{"formula": "gas-phase dissociation HfCp2(OMe)⁺ → HfCp2⁺ + OCH3", "xc": "ωB97M-V//ωB97X-D3(BJ)", "remark": "not checked against measurements", "dissociation energy at 0 K [eV]": 4.90}